Calculated properties

Formula & Case & Functional & Remark & Result \\
\hline
Si(001)–SiO2 interface & Si dangling bond (backed by three Si, a model of the Pb1 centre) with added F (charge 0; at the interface; nearest its centre are F at 0.8 Å, Si at 0.8 Å and Si at 2.7 Å) in a stack & PBEsol on HSE06 geometries & atoms' shifts narrowly missed their lab check; one small model of the interface & defect-induced initial-state Si 2p core-level shift for one atom 3.6 Å from the defect center -0.02 eV; mean initial-state O 1s core-level shift (CLS) in binding energy due to the defect for 2 atoms at 3.7 Å from its centre -0.10 eV; defect-induced initial-state O 1s core-level shift for one atom 3.8 Å from the defect center 0.00 eV; defect-induced initial-state Si 2p core-level shift for one atom 3.9 Å from the defect center -0.04 eV; defect-induced initial-state O 1s core-level shift for one atom 3.9 Å from the defect center 0.02 eV; defect-induced initial-state Si 2p core-level shift for one atom 4.2 Å from the defect center -0.06 eV \\
N-incorporated SiO2 on 4H-SiC(11-20) & C on Si's site (charge 0; 2.3 Å into the 4H-SiC from the interface; nearest its centre are C at 0.0 Å, N at 1.6 Å and C at 1.6 Å) in a stack & PBEsol on HSE06 geometries & atoms' shifts narrowly missed their lab check; one small model of the interface & defect-induced Si 2p core-level binding energy shift (initial-state approximation, mean of 2 atoms at 3.1 Å from the defect centre, lower-valued of 2 groups there) -0.03 eV; defect-induced chemical shift of the silicon 2p binding energy (initial state, one atom, higher-valued of 2 environments at 3.1 Å from the defect centre) 0.03 eV; defect-induced initial-state C 1s core-level shift for one atom 3.2 Å from the defect center -0.12 eV; defect-induced initial-state Si 2p core-level shift for one atom 3.2 Å from the defect center 0.08 eV \\
HfO2/SiO2 on Si0.5Ge0.5(001) strained to Si & interstitial H (charge -1; 7.2 Å into the Si0.5Ge0.5 from the Si0.5Ge0.5/SiO2 interface at the channel's upper face; nearest its centre are H at 0.0 Å, Si at 1.6 Å and Si at 2.3 Å) in a stack & PBEsol on HSE06 geometries & atoms' shifts narrowly missed their lab check; one small model of the interface; the alloy is an ordered stand-in & defect-induced initial-state Si 2p core-level shift for one atom 2.8 Å from the defect center -0.21 eV; defect-induced initial-state Ge 2p core-level shift for one atom 2.9 Å from the defect center -0.21 eV; defect-induced initial-state Ge 2p core-level shift for one atom 3.0 Å from the defect center -0.18 eV; defect-induced initial-state Ge 2p core-level shift for one atom 4.1 Å from the defect center -0.52 eV; defect-induced initial-state Ge 2p core-level shift for one atom 4.4 Å from the defect center -0.18 eV; defect-induced initial-state Si 2p core-level shift for one atom 4.4 Å from the defect center -0.25 eV \\